Computed values

formula & symmetry & theory & conduction-band effective mass [m_e] \\
\hline
V$_{5}$O$_{9}$ & P1 & r²SCAN+U & 5.80 \\
NaGe$_{3}$SbTe$_{5}$ & R3m & r²SCAN+rVV10 & 0.48 \\
ZnAl2VO6 & C2/c & r²SCAN+U & 5.10 \\
C$_{28}$H$_{34}$ & P$\bar{1}$ & r²SCAN+rVV10 & 7.10 \\